Relaxed structures from a DFT study of these cases:
- a Ga vacancy with added 3 H near the interface of pseudomorphic Al0.25Ga0.75N on GaN(0001)
- a Ga vacancy near the interface of pseudomorphic Al0.25Ga0.75N on GaN(0001)

They can include metastable forms and reference structures, such as a clean host or a free molecule. Learned potentials proposed many of the starting structures, and made any amorphous part.

A periodic cell (Al20Ga139H3N160, charge +1, net moment 1 μB), relaxed in r2SCAN:
322
Lattice="12.7344 0 0 0 11.0283 0 0 0 25.7721" pbc="T T T"
N 3.179 1.837 0.671
N 6.363 1.839 0.716
N 9.545 1.837 0.669
N 12.729 1.839 0.715
N 1.585 4.593 0.716
N 4.772 4.593 0.717
N 7.952 4.594 0.715
N 11.139 4.594 0.714
N 3.179 7.353 0.716
N 6.363 7.352 0.666
N 9.545 7.354 0.71
N 12.729 7.351 0.669
N 1.588 10.107 0.714
N 4.77 10.106 0.715
N 7.956 10.107 0.714
N 11.135 10.106 0.712
Ga 1.591 0.92 1.339
Ga 4.765 0.92 1.341
Ga 7.959 0.921 1.341
Ga 11.132 0.92 1.338
Ga 3.179 3.669 1.341
Ga 9.545 3.669 1.339
Ga 1.581 6.435 1.339
Ga 4.777 6.436 1.34
Ga 7.949 6.436 1.339
Ga 11.142 6.436 1.338
Ga 6.363 9.182 1.341
Ga 12.729 9.183 1.338
Ga 6.363 3.675 1.352
Ga 12.729 3.675 1.351
Ga 3.179 9.189 1.351
Ga 9.546 9.188 1.351
N 1.59 0.917 3.293
N 4.771 0.916 3.295
N 7.957 0.916 3.296
N 11.136 0.916 3.293
N 3.181 3.671 3.295
N 6.364 3.673 3.303
N 9.546 3.671 3.295
N 12.73 3.673 3.301
N 1.587 6.431 3.294
N 4.775 6.431 3.295
N 7.954 6.431 3.295
N 11.139 6.431 3.294
N 3.181 9.187 3.302
N 6.364 9.184 3.296
N 9.546 9.186 3.302
N 12.73 9.185 3.293
Ga 3.18 1.834 3.931
Ga 6.364 1.834 3.93
Ga 9.547 1.835 3.932
Ga 12.731 1.833 3.926
Ga 1.589 4.592 3.927
Ga 4.772 4.592 3.931
Ga 7.956 4.592 3.931
Ga 11.137 4.592 3.929
Ga 3.181 7.347 3.928
Ga 6.365 7.348 3.935
Ga 9.547 7.347 3.931
Ga 12.731 7.348 3.93
Ga 1.588 10.106 3.926
Ga 4.774 10.105 3.93
Ga 7.954 10.105 3.931
Ga 11.139 10.106 3.928
N 3.182 1.832 5.885
N 6.365 1.833 5.887
N 9.547 1.833 5.887
N 12.732 1.831 5.882
N 1.59 4.589 5.882
N 4.774 4.59 5.889
N 7.957 4.591 5.889
N 11.139 4.589 5.886
N 3.184 7.346 5.885
N 6.367 7.346 5.892
N 9.548 7.346 5.889
N 12.733 7.346 5.885
N 1.591 10.104 5.881
N 4.776 10.103 5.888
N 7.956 10.102 5.89
N 11.14 10.104 5.885
Ga 1.589 0.913 6.515
Ga 4.773 0.913 6.517
Ga 7.956 0.913 6.517
Ga 11.141 0.915 6.514
Ga -0.001 3.669 6.513
Ga 3.181 3.67 6.515
Ga 6.366 3.67 6.521
Ga 9.548 3.67 6.519
Ga 1.592 6.426 6.513
Ga 4.775 6.428 6.521
Ga 7.958 6.426 6.522
Ga 11.142 6.427 6.516
Ga 0 9.186 6.511
Ga 3.181 9.185 6.514
Ga 6.365 9.183 6.523
Ga 9.549 9.184 6.519
N 1.59 0.911 8.471
N 4.774 0.911 8.474
N 7.957 0.91 8.474
N 11.141 0.915 8.47
N 0 3.667 8.471
N 3.182 3.667 8.471
N 6.368 3.668 8.485
N 9.546 3.668 8.48
N 1.595 6.424 8.468
N 4.779 6.427 8.483
N 7.96 6.423 8.487
N 11.144 6.425 8.475
N 0.002 9.184 8.466
N 3.181 9.183 8.473
N 6.366 9.176 8.486
N 9.551 9.182 8.483
Ga 0 1.829 9.104
Ga 3.18 1.829 9.102
Ga 6.365 1.825 9.106
Ga 9.549 1.827 9.104
Ga 1.592 4.587 9.102
Ga 4.769 4.585 9.104
Ga 7.96 4.585 9.112
Ga 11.144 4.584 9.1
Ga 0.007 7.348 9.094
Ga 3.181 7.345 9.101
Ga 6.37 7.34 9.115
Ga 9.556 7.342 9.101
Ga 1.59 10.104 9.104
Ga 4.771 10.102 9.103
Ga 7.956 10.104 9.105
Ga 11.151 10.107 9.096
N 0.012 7.349 11.045
N 0 1.826 11.061
N 3.18 1.827 11.058
N 6.365 1.821 11.066
N 9.546 1.824 11.062
N 1.593 4.587 11.059
N 4.765 4.583 11.06
N 7.961 4.591 11.095
N 11.143 4.581 11.055
N 3.186 7.343 11.058
N 6.385 7.328 11.102
N 9.561 7.337 11.08
N 1.59 10.103 11.063
N 4.773 10.099 11.062
N 7.954 10.103 11.067
N 11.156 10.108 11.051
Ga 1.589 0.91 11.701
Ga 4.765 0.909 11.697
Ga 7.957 0.914 11.704
Ga 11.145 0.913 11.697
Ga 0.003 3.664 11.687
Ga 3.174 3.66 11.699
Ga 6.35 3.661 11.684
Ga 9.562 3.658 11.699
Ga 1.594 6.423 11.692
Ga 4.76 6.414 11.693
Ga 7.987 6.42 11.669
Ga 11.174 6.415 11.677
Ga 0.004 9.18 11.698
Ga 3.178 9.181 11.688
Ga 6.358 9.186 11.688
Ga 9.565 9.196 11.657
N 6.322 3.64 13.62
N 9.56 3.616 13.649
N 12.733 3.665 13.634
N 4.769 6.431 13.649
N 11.229 6.425 13.621
N 6.344 9.145 13.648
N 3.174 9.179 13.639
N 9.572 9.214 13.591
N 1.613 0.927 13.662
N 4.725 0.919 13.662
N 7.978 0.919 13.687
N 11.114 0.936 13.661
N 3.168 3.623 13.66
N 1.569 6.433 13.651
N 12.733 9.144 13.66
N 7.89 6.412 13.817
Al 6.271 7.364 14.239
Ga 7.958 10.072 14.21
Ga -0.001 1.836 14.285
Al 3.167 1.827 14.27
Ga 6.335 1.813 14.275
Al 9.557 1.822 14.268
Ga 7.93 4.422 14.332
Ga 1.584 4.582 14.281
Ga 4.748 4.579 14.274
Ga 11.147 4.582 14.275
Al 0.035 7.341 14.268
Ga 3.16 7.345 14.28
Ga 9.772 7.453 14.301
Ga 1.586 10.104 14.281
Ga 4.752 10.105 14.278
Ga 11.161 10.127 14.286
H 8.159 6.466 14.826
N 6.259 7.362 16.139
N 3.165 1.826 16.165
N 6.267 1.902 16.236
N 9.589 1.858 16.164
N 12.727 1.868 16.242
N 7.894 4.383 16.217
N 1.552 4.569 16.237
N 4.749 4.591 16.229
N 11.203 4.578 16.223
N 0.031 7.346 16.156
N 3.167 7.39 16.236
N 9.667 7.381 16.164
N 8 9.828 16.156
N 1.616 10.091 16.236
N 4.731 10.081 16.238
N 11.113 10.1 16.239
H 7.098 6.88 16.484
H 8.158 10.745 16.55
Ga 1.581 0.915 16.848
Al -0.001 3.667 16.844
Al 6.303 3.75 16.842
Ga 9.564 3.793 16.842
Ga 1.579 6.426 16.848
Ga 11.148 6.435 16.827
Al 9.623 9.061 16.831
Ga 0 9.171 16.837
Al 3.162 9.185 16.843
Ga 4.728 0.903 16.865
Ga 11.139 0.912 16.864
Ga 3.155 3.653 16.85
Ga 4.716 6.417 16.863
Ga 6.311 9.156 16.865
Ga 7.94 1.538 16.987
N 6.338 3.674 18.738
N 12.727 3.675 18.736
N 3.173 9.19 18.734
N 9.549 9.198 18.716
N 1.613 0.936 18.805
N 4.721 0.936 18.814
N 11.105 0.94 18.814
N 7.98 0.993 18.809
N 3.171 3.636 18.807
N 9.554 3.643 18.802
N 1.553 6.448 18.804
N 4.787 6.455 18.807
N 11.181 6.451 18.795
N 6.354 9.168 18.798
N 12.728 9.15 18.798
N 7.913 6.456 19.039
Al 3.162 1.84 19.419
Ga 12.731 1.848 19.419
Al 9.576 1.857 19.439
Ga 1.575 4.591 19.417
Ga 4.758 4.596 19.427
Ga 7.942 4.558 19.401
Ga 11.15 4.601 19.418
Ga 3.16 7.362 19.421
Al 6.311 7.38 19.426
Ga 9.58 7.37 19.398
Al 12.732 7.352 19.407
Ga 1.585 10.106 19.414
Ga 4.745 10.112 19.424
Ga 7.966 10.113 19.385
Ga 11.138 10.107 19.41
Ga 6.314 1.858 19.453
N 3.174 1.84 21.303
N 9.547 1.843 21.311
N 6.35 7.362 21.307
N 12.729 7.354 21.295
N 7.986 10.104 21.341
N 6.352 1.878 21.386
N 12.728 1.878 21.372
N 1.551 4.577 21.371
N 4.797 4.58 21.376
N 7.916 4.569 21.369
N 11.17 4.58 21.371
N 3.174 7.392 21.372
N 9.55 7.397 21.365
N 1.617 10.091 21.368
N 4.733 10.092 21.372
N 11.104 10.093 21.364
Ga 1.589 0.923 21.981
Ga 4.751 0.923 21.99
Ga 7.96 0.928 21.981
Ga 11.134 0.922 21.983
Ga 3.171 3.669 21.984
Al 6.355 3.682 21.988
Ga 9.547 3.676 21.984
Al 12.727 3.678 21.981
Ga 1.575 6.437 21.98
Ga 4.766 6.438 21.987
Ga 7.948 6.438 21.967
Ga 11.147 6.44 21.977
Al 3.173 9.191 21.982
Ga 6.364 9.197 21.977
Al 9.544 9.198 21.969
Ga 12.727 9.182 21.976
N 1.62 0.939 23.933
N 4.733 0.939 23.937
N 7.987 0.94 23.93
N 11.101 0.939 23.932
N 3.176 3.636 23.934
N 9.544 3.638 23.934
N 6.36 3.678 23.873
N 12.727 3.677 23.87
N 1.55 6.454 23.932
N 4.803 6.455 23.934
N 7.918 6.454 23.922
N 11.171 6.455 23.93
N 3.177 9.191 23.87
N 6.363 9.154 23.927
N 9.541 9.194 23.859
N 12.727 9.15 23.929
Al 3.175 1.838 24.549
Ga 6.361 1.843 24.54
Al 9.545 1.839 24.545
Ga 12.728 1.843 24.538
Ga 1.58 4.593 24.539
Ga 4.771 4.594 24.541
Ga 7.949 4.596 24.538
Ga 11.141 4.595 24.538
Ga 3.175 7.358 24.539
Al 6.363 7.354 24.542
Ga 9.543 7.359 24.531
Al 12.728 7.353 24.545
Ga 1.588 10.107 24.537
Ga 4.765 10.106 24.539
Ga 7.958 10.109 24.538
Ga 11.132 10.106 24.535

A periodic cell (Al20Ga139H3N160), relaxed in r2SCAN:
322
Lattice="12.7344 0 0 0 11.0283 0 0 0 25.7721" pbc="T T T"
N -0.001 1.841 0.717
N 3.183 1.839 0.671
N 6.367 1.841 0.716
N 9.55 1.839 0.671
N 1.589 4.595 0.717
N 4.776 4.595 0.716
N 7.957 4.595 0.713
N 11.144 4.595 0.715
N -0.001 7.353 0.671
N 3.183 7.355 0.717
N 6.367 7.353 0.668
N 9.55 7.355 0.713
N 1.593 10.109 0.717
N 4.773 10.109 0.717
N 7.96 10.109 0.716
N 11.14 10.109 0.716
Ga 1.596 0.923 1.34
Ga 4.77 0.923 1.339
Ga 7.963 0.922 1.339
Ga 11.136 0.923 1.339
Ga 3.183 3.671 1.339
Ga 6.367 3.677 1.349
Ga 9.549 3.672 1.337
Ga 1.586 6.437 1.339
Ga 4.781 6.437 1.338
Ga 7.953 6.437 1.336
Ga 11.146 6.437 1.337
Ga -0.001 9.185 1.339
Ga 6.367 9.184 1.338
Ga 9.55 9.19 1.349
Ga 12.733 3.677 1.351
Ga 3.183 9.191 1.351
N 1.593 0.921 3.297
N 4.773 0.921 3.296
N 7.96 0.921 3.296
N 11.14 0.921 3.296
N -0.001 3.677 3.304
N 3.183 3.675 3.297
N 6.367 3.677 3.303
N 9.55 3.675 3.295
N 1.589 6.435 3.297
N 4.777 6.435 3.296
N 7.956 6.435 3.295
N 11.143 6.435 3.295
N -0.001 9.189 3.296
N 3.183 9.191 3.304
N 6.366 9.188 3.296
N 9.55 9.191 3.303
Ga -0.001 1.838 3.932
Ga 3.183 1.839 3.935
Ga 6.367 1.838 3.931
Ga 9.55 1.839 3.935
Ga 1.592 4.596 3.931
Ga 4.774 4.596 3.931
Ga 7.959 4.597 3.931
Ga 11.14 4.596 3.931
Ga 3.183 7.352 3.931
Ga 6.367 7.353 3.935
Ga 9.55 7.352 3.931
Ga 12.733 7.353 3.935
Ga 1.59 10.11 3.932
Ga 4.776 10.11 3.931
Ga 7.957 10.11 3.931
Ga 11.142 10.11 3.931
N -0.001 1.838 5.888
N 3.183 1.839 5.89
N 6.367 1.839 5.888
N 9.55 1.839 5.89
N 1.591 4.596 5.888
N 4.775 4.596 5.888
N 7.959 4.596 5.889
N 11.141 4.596 5.888
N -0.001 7.353 5.89
N 3.183 7.352 5.888
N 6.367 7.353 5.891
N 9.55 7.352 5.889
N 1.591 10.11 5.888
N 4.775 10.11 5.888
N 7.958 10.11 5.889
N 11.142 10.11 5.888
Ga 1.591 0.919 6.523
Ga 4.775 0.92 6.523
Ga 7.958 0.92 6.523
Ga 11.142 0.92 6.523
Ga -0.001 3.677 6.523
Ga 3.183 3.677 6.523
Ga 6.367 3.677 6.523
Ga 9.55 3.678 6.524
Ga 1.591 6.434 6.523
Ga 4.774 6.434 6.524
Ga 7.959 6.434 6.524
Ga 11.141 6.434 6.524
Ga -0.001 9.191 6.523
Ga 3.183 9.191 6.522
Ga 6.366 9.191 6.524
Ga 9.55 9.191 6.523
N 1.591 0.92 8.478
N 4.775 0.92 8.479
N 7.958 0.92 8.479
N 11.142 0.92 8.479
N -0.001 3.677 8.481
N 3.183 3.677 8.478
N 6.367 3.677 8.482
N 9.549 3.677 8.48
N 1.591 6.434 8.478
N 4.775 6.434 8.48
N 7.958 6.434 8.482
N 11.141 6.434 8.48
N -0.001 9.191 8.479
N 3.182 9.191 8.48
N 6.366 9.191 8.48
N 9.55 9.19 8.482
Ga -0.001 1.838 9.114
Ga 3.182 1.839 9.112
Ga 6.366 1.837 9.114
Ga 9.55 1.838 9.112
Ga 1.592 4.596 9.114
Ga 4.773 4.596 9.114
Ga 7.959 4.596 9.117
Ga 11.141 4.596 9.115
Ga -0.001 7.353 9.112
Ga 3.182 7.352 9.114
Ga 6.367 7.353 9.114
Ga 9.55 7.352 9.117
Ga 1.59 10.111 9.114
Ga 4.775 10.111 9.114
Ga 7.957 10.111 9.114
Ga 11.143 10.111 9.114
N 0 1.837 11.071
N 3.182 1.839 11.066
N 6.366 1.835 11.072
N 9.55 1.838 11.066
N 1.593 4.597 11.071
N 4.772 4.596 11.071
N 7.96 4.597 11.077
N 11.14 4.597 11.072
N 0 7.353 11.066
N 3.182 7.351 11.07
N 6.367 7.353 11.072
N 9.55 7.35 11.077
N 1.589 10.112 11.071
N 4.776 10.112 11.07
N 7.956 10.112 11.072
N 11.145 10.111 11.071
Ga 1.592 0.921 11.71
Ga 4.771 0.921 11.708
Ga 7.96 0.921 11.71
Ga 11.142 0.921 11.708
Ga 0 3.676 11.699
Ga 3.182 3.675 11.71
Ga 6.364 3.675 11.698
Ga 9.553 3.673 11.709
Ga 1.589 6.434 11.708
Ga 4.772 6.433 11.706
Ga 7.957 6.434 11.71
Ga 11.146 6.434 11.709
Ga 0 9.189 11.709
Ga 3.182 9.191 11.698
Ga 6.365 9.193 11.707
Ga 9.551 9.194 11.698
N -0.001 3.678 13.646
N 6.365 3.675 13.647
N 3.182 9.191 13.646
N 9.551 9.192 13.647
N 1.622 0.938 13.67
N 4.741 0.938 13.668
N 7.989 0.937 13.671
N 11.113 0.938 13.667
N 3.182 3.642 13.67
N 9.55 3.639 13.67
N 1.56 6.45 13.667
N 4.803 6.451 13.667
N 7.927 6.451 13.688
N 11.174 6.452 13.67
N 0 9.155 13.669
N 6.365 9.158 13.667
Al 6.36 7.356 14.249
Ga 0.001 1.84 14.287
Al 3.181 1.84 14.275
Ga 6.364 1.834 14.286
Al 9.553 1.835 14.274
Ga 1.591 4.596 14.288
Ga 4.773 4.595 14.287
Ga 7.958 4.593 14.27
Ga 11.143 4.595 14.287
Al 0.003 7.354 14.273
Ga 3.179 7.354 14.286
Ga 9.552 7.354 14.27
Ga 1.591 10.111 14.289
Ga 4.77 10.113 14.286
Ga 7.959 10.11 14.288
Ga 11.146 10.113 14.286
N 6.264 7.412 16.145
N 3.179 1.841 16.168
N 9.558 1.822 16.166
N 0.004 1.879 16.243
N 6.356 1.854 16.241
N 7.926 4.442 16.222
N 1.56 4.581 16.243
N 4.802 4.576 16.244
N 11.176 4.577 16.243
N 0.014 7.356 16.165
N 3.173 7.391 16.241
N 9.665 7.455 16.221
N 1.623 10.095 16.244
N 4.732 10.098 16.241
N 7.99 10.092 16.244
N 11.127 10.104 16.241
H 7.042 6.964 16.63
H 7.94 5.354 16.682
H 8.882 6.987 16.681
Al 0.006 3.676 16.85
Al 3.178 9.192 16.85
Ga 1.597 0.924 16.854
Ga 4.755 0.92 16.857
Ga 7.964 0.925 16.857
Ga 11.149 0.925 16.857
Al 6.326 3.634 16.866
Ga 9.588 3.631 16.871
Ga 3.175 3.667 16.855
Ga 1.587 6.439 16.856
Ga 4.736 6.424 16.872
Ga 11.199 6.425 16.871
Ga 0.005 9.185 16.855
Ga 6.354 9.23 16.872
Al 9.568 9.244 16.866
N 0 3.677 18.738
N 6.361 3.67 18.741
N 3.182 9.191 18.739
N 9.553 9.198 18.741
N 1.624 0.939 18.808
N 4.74 0.937 18.81
N 7.991 0.938 18.808
N 11.111 0.938 18.81
N 3.181 3.639 18.808
N 9.554 3.633 18.81
N 1.559 6.455 18.81
N 4.803 6.452 18.81
N 7.924 6.453 18.803
N 11.181 6.453 18.81
N 0.001 9.153 18.808
N 6.364 9.157 18.81
Ga -0.001 1.847 19.418
Al 3.183 1.839 19.416
Ga 6.368 1.846 19.421
Al 9.549 1.839 19.419
Ga 1.585 4.594 19.417
Ga 4.783 4.593 19.419
Ga 7.953 4.642 19.386
Ga 11.145 4.594 19.419
Al 6.404 7.331 19.392
Ga 9.506 7.334 19.387
Ga 3.185 7.361 19.422
Al 12.732 7.354 19.42
Ga 1.597 10.107 19.417
Ga 4.768 10.104 19.422
Ga 7.965 10.103 19.419
Ga 11.137 10.104 19.422
N 3.183 1.84 21.303
N 9.551 1.836 21.305
N 0.002 7.354 21.305
N 6.358 7.357 21.299
N 0 1.878 21.373
N 6.366 1.874 21.375
N 1.558 4.577 21.373
N 4.807 4.577 21.373
N 7.926 4.568 21.368
N 11.175 4.577 21.373
N 3.181 7.392 21.375
N 9.557 7.394 21.368
N 1.624 10.092 21.373
N 4.739 10.092 21.375
N 7.991 10.09 21.374
N 11.111 10.092 21.375
Ga 1.598 0.924 21.978
Ga 4.768 0.923 21.979
Ga 7.965 0.922 21.978
Ga 11.136 0.924 21.979
Ga 3.184 3.671 21.978
Al 6.371 3.678 21.974
Ga 9.544 3.671 21.972
Al 12.732 3.678 21.978
Ga 1.584 6.438 21.979
Ga 4.785 6.441 21.974
Ga 7.952 6.437 21.951
Ga 11.143 6.441 21.972
Ga 0 9.183 21.979
Al 3.182 9.191 21.98
Ga 6.365 9.179 21.974
Al 9.551 9.186 21.974
N 1.626 0.94 23.934
N 4.739 0.94 23.934
N 7.993 0.94 23.934
N 11.108 0.94 23.934
N 3.182 3.636 23.934
N 9.551 3.636 23.932
N 0 3.677 23.871
N 6.365 3.676 23.869
N 1.556 6.454 23.935
N 4.808 6.454 23.933
N 7.923 6.454 23.923
N 11.178 6.454 23.932
N 0 9.151 23.935
N 3.182 9.191 23.872
N 6.366 9.152 23.933
N 9.55 9.192 23.869
Ga -0.001 1.843 24.536
Al 3.183 1.839 24.545
Ga 6.367 1.844 24.534
Al 9.55 1.84 24.543
Ga 1.587 4.594 24.536
Ga 4.779 4.594 24.533
Ga 7.955 4.596 24.527
Ga 11.144 4.594 24.533
Ga 3.184 7.356 24.535
Al 6.369 7.352 24.538
Ga 9.547 7.356 24.528
Al 12.733 7.352 24.544
Ga 1.595 10.108 24.536
Ga 4.772 10.107 24.535
Ga 7.962 10.107 24.534
Ga 11.137 10.107 24.535

A periodic cell (Al20Ga139H3N160), relaxed in r2SCAN:
322
Lattice="12.7344 0 0 0 11.0283 0 0 0 25.7721" pbc="T T T"
N 3.182 1.837 0.671
N 6.366 1.838 0.718
N 9.549 1.837 0.672
N 12.733 1.839 0.716
N 1.589 4.594 0.716
N 4.775 4.594 0.718
N 7.956 4.593 0.717
N 11.143 4.594 0.718
N -0.001 7.352 0.671
N 3.182 7.354 0.717
N 6.366 7.352 0.672
N 9.55 7.353 0.717
N 1.592 10.108 0.716
N 4.772 10.107 0.717
N 7.959 10.107 0.717
N 11.14 10.107 0.716
Ga 1.595 0.922 1.341
Ga 4.768 0.921 1.342
Ga 7.963 0.921 1.343
Ga 11.136 0.921 1.342
Ga 3.182 3.669 1.342
Ga 9.549 3.669 1.342
Ga 1.585 6.436 1.342
Ga 4.779 6.436 1.343
Ga 7.952 6.435 1.343
Ga 11.146 6.436 1.343
Ga 6.366 9.184 1.343
Ga 12.733 9.184 1.342
Ga 6.365 3.675 1.354
Ga 12.733 3.675 1.354
Ga 3.182 9.19 1.354
Ga 9.549 9.19 1.354
N 1.592 0.921 3.296
N 4.772 0.921 3.297
N 7.959 0.921 3.297
N 11.139 0.921 3.297
N 3.182 3.675 3.297
N 6.366 3.677 3.304
N 9.549 3.675 3.297
N 12.733 3.677 3.304
N 1.588 6.436 3.297
N 4.776 6.436 3.297
N 7.956 6.436 3.297
N 11.143 6.436 3.297
N 3.182 9.192 3.304
N 6.366 9.19 3.297
N 9.549 9.192 3.305
N 12.733 9.189 3.297
Ga 3.182 1.839 3.938
Ga 6.366 1.839 3.935
Ga 9.55 1.84 3.938
Ga 12.733 1.838 3.935
Ga 1.591 4.597 3.934
Ga 4.773 4.597 3.935
Ga 7.958 4.597 3.935
Ga 11.14 4.597 3.935
Ga 3.182 7.353 3.935
Ga 6.366 7.354 3.938
Ga 9.549 7.353 3.935
Ga 12.733 7.354 3.938
Ga 1.589 10.111 3.934
Ga 4.775 10.111 3.935
Ga 7.957 10.111 3.936
Ga 11.142 10.111 3.935
N 3.182 1.841 5.891
N 6.366 1.841 5.888
N 9.55 1.841 5.89
N 12.733 1.841 5.889
N 1.591 4.598 5.888
N 4.774 4.598 5.889
N 7.958 4.599 5.888
N 11.141 4.598 5.889
N 3.182 7.355 5.889
N 6.366 7.356 5.891
N 9.55 7.355 5.889
N 12.733 7.356 5.891
N 1.59 10.113 5.888
N 4.774 10.113 5.889
N 7.957 10.113 5.89
N 11.141 10.113 5.889
Ga 1.59 0.922 6.527
Ga 4.775 0.923 6.527
Ga 7.957 0.923 6.527
Ga 11.141 0.923 6.527
Ga 3.182 3.68 6.526
Ga 6.366 3.679 6.526
Ga 9.549 3.68 6.526
Ga 12.733 3.679 6.526
Ga 1.591 6.436 6.525
Ga 4.774 6.436 6.526
Ga 7.958 6.436 6.527
Ga 11.14 6.436 6.527
Ga 3.182 9.194 6.525
Ga 6.366 9.194 6.527
Ga 9.55 9.194 6.527
Ga 12.733 9.194 6.526
N 1.59 0.924 8.48
N 4.775 0.925 8.48
N 7.957 0.926 8.479
N 11.141 0.925 8.48
N 3.182 3.681 8.479
N 6.366 3.681 8.481
N 9.549 3.682 8.479
N 12.733 3.681 8.481
N 1.59 6.437 8.478
N 4.774 6.438 8.48
N 7.958 6.438 8.48
N 11.141 6.438 8.48
N -0.001 9.196 8.479
N 3.182 9.196 8.48
N 6.365 9.196 8.48
N 9.55 9.196 8.483
Ga 3.182 1.843 9.116
Ga 6.366 1.843 9.12
Ga 9.549 1.845 9.118
Ga 12.733 1.842 9.119
Ga 1.591 4.6 9.117
Ga 4.774 4.599 9.116
Ga 7.959 4.601 9.119
Ga 11.139 4.599 9.117
Ga -0.001 7.358 9.113
Ga 3.181 7.357 9.114
Ga 6.366 7.357 9.116
Ga 9.549 7.356 9.118
Ga 1.589 10.116 9.117
Ga 4.774 10.117 9.116
Ga 7.957 10.118 9.115
Ga 11.143 10.117 9.116
N -0.001 1.842 11.073
N 3.182 1.844 11.068
N 6.367 1.845 11.074
N 9.549 1.848 11.069
N 1.593 4.602 11.072
N 4.772 4.599 11.069
N 7.96 4.604 11.071
N 11.139 4.6 11.07
N 0.001 7.36 11.064
N 3.179 7.358 11.068
N 6.365 7.359 11.069
N 9.55 7.357 11.075
N 1.588 10.117 11.073
N 4.774 10.12 11.07
N 7.956 10.122 11.069
N 11.146 10.12 11.071
Ga 1.592 0.927 11.712
Ga 4.774 0.93 11.714
Ga 7.959 0.932 11.716
Ga 11.138 0.93 11.714
Ga 3.183 3.68 11.713
Ga 6.369 3.686 11.71
Ga 9.546 3.685 11.723
Ga 12.732 3.682 11.702
Ga 1.589 6.439 11.708
Ga 4.769 6.436 11.699
Ga 7.956 6.436 11.714
Ga 11.148 6.437 11.702
Ga -0.001 9.196 11.71
Ga 3.182 9.198 11.699
Ga 6.365 9.202 11.701
Ga 9.55 9.203 11.692
N -0.001 3.682 13.649
N 6.368 3.692 13.649
N 3.183 9.197 13.648
N 9.552 9.208 13.638
N 1.622 0.943 13.672
N 4.744 0.947 13.673
N 7.989 0.949 13.676
N 11.11 0.948 13.673
N 3.181 3.646 13.672
N 9.547 3.655 13.674
N 1.56 6.455 13.668
N 4.794 6.454 13.654
N 7.926 6.47 13.676
N 11.182 6.455 13.659
N -0.001 9.162 13.671
N 6.363 9.173 13.659
Al 6.351 7.366 14.216
Ga 9.56 7.364 14.234
Ga -0.001 1.845 14.288
Al 3.183 1.844 14.276
Ga 6.367 1.858 14.298
Al 9.549 1.856 14.285
Ga 1.59 4.598 14.288
Ga 4.778 4.598 14.288
Ga 11.138 4.598 14.289
Al 0.004 7.358 14.269
Ga 3.179 7.358 14.281
Ga 1.591 10.116 14.287
Ga 4.773 10.122 14.286
Ga 7.958 10.121 14.283
Ga 11.143 10.122 14.286
Ga 7.956 4.615 14.364
N 6.262 7.397 16.118
N 3.181 1.836 16.171
N 9.559 1.839 16.177
N 0.003 1.874 16.245
N 1.56 4.576 16.247
N 4.801 4.577 16.247
N 11.177 4.577 16.247
N 0.016 7.359 16.165
N 3.172 7.392 16.241
N 9.659 7.44 16.196
N 1.624 10.095 16.245
N 4.744 10.089 16.246
N 7.99 10.094 16.244
N 11.117 10.096 16.245
N 6.356 1.873 16.254
N 7.921 4.569 16.263
H 7.038 6.794 16.392
H 8.884 6.826 16.448
Ga 1.597 0.924 16.85
Ga 4.768 0.925 16.849
Ga 7.965 0.942 16.845
Ga 11.136 0.932 16.849
Ga 3.184 3.665 16.849
Al 6.4 3.703 16.843
Ga 9.505 3.706 16.843
Al 12.731 3.673 16.845
Ga 1.587 6.434 16.847
Ga 11.199 6.419 16.849
Ga 0.004 9.187 16.848
Al 3.181 9.192 16.844
Ga 4.735 6.418 16.853
Ga 6.37 9.206 16.857
Al 9.554 9.223 16.852
H 7.948 6.254 17.911
N -0.001 3.673 18.739
N 3.182 9.186 18.738
N 9.549 9.186 18.739
N 1.624 0.936 18.808
N 4.737 0.931 18.809
N 7.991 0.933 18.809
N 11.112 0.933 18.809
N 3.182 3.634 18.809
N 9.553 3.631 18.817
N 6.362 3.668 18.75
N 1.558 6.448 18.807
N 4.803 6.448 18.806
N 11.18 6.448 18.804
N 0 9.148 18.807
N 6.367 9.146 18.808
N 7.926 6.43 18.918
Ga 0 1.842 19.413
Al 3.182 1.835 19.413
Ga 6.362 1.837 19.412
Al 9.553 1.832 19.41
Ga 7.953 4.534 19.449
Ga 1.585 4.587 19.413
Ga 4.781 4.583 19.416
Ga 11.145 4.583 19.414
Al 0.004 7.35 19.413
Ga 3.177 7.357 19.416
Al 6.338 7.358 19.428
Ga 9.578 7.365 19.424
Ga 1.597 10.105 19.413
Ga 4.764 10.105 19.414
Ga 7.963 10.106 19.417
Ga 11.141 10.106 19.414
N 3.182 1.835 21.302
N 9.55 1.832 21.302
N -0.001 7.349 21.302
N 6.365 7.348 21.308
N -0.001 1.873 21.372
N 6.365 1.87 21.373
N 1.558 4.573 21.371
N 4.807 4.573 21.375
N 7.925 4.563 21.396
N 11.175 4.574 21.374
N 3.183 7.387 21.372
N 9.55 7.386 21.374
N 1.624 10.087 21.371
N 4.741 10.085 21.371
N 7.99 10.085 21.373
N 11.108 10.085 21.371
Ga 1.597 0.92 21.976
Ga 4.767 0.918 21.977
Ga 7.964 0.92 21.977
Ga 11.135 0.919 21.977
Al -0.001 3.673 21.977
Ga 3.181 3.665 21.977
Al 6.361 3.667 21.986
Ga 9.555 3.659 21.985
Ga 1.584 6.433 21.977
Ga 4.778 6.431 21.982
Ga 7.952 6.43 21.984
Ga 11.15 6.432 21.98
Ga -0.001 9.18 21.977
Al 3.182 9.187 21.978
Ga 6.365 9.181 21.981
Al 9.55 9.188 21.98
N 1.625 0.937 23.933
N 4.738 0.936 23.933
N 7.992 0.936 23.934
N 11.107 0.936 23.933
N 3.181 3.633 23.933
N 9.551 3.632 23.939
N 6.363 3.672 23.877
N 12.733 3.674 23.87
N 1.555 6.451 23.933
N 4.808 6.451 23.936
N 7.923 6.451 23.936
N 11.176 6.451 23.935
N 6.365 9.148 23.935
N 12.733 9.148 23.932
N 3.182 9.188 23.87
N 9.549 9.188 23.871
Al 3.182 1.836 24.545
Ga 6.365 1.838 24.539
Al 9.55 1.834 24.547
Ga 12.733 1.84 24.536
Ga 1.586 4.59 24.537
Ga 4.776 4.59 24.54
Ga 7.954 4.589 24.538
Ga 11.146 4.59 24.539
Al -0.001 7.35 24.546
Ga 3.181 7.355 24.538
Al 6.365 7.35 24.547
Ga 9.55 7.355 24.539
Ga 1.594 10.105 24.536
Ga 4.769 10.105 24.538
Ga 7.962 10.105 24.538
Ga 11.138 10.105 24.537
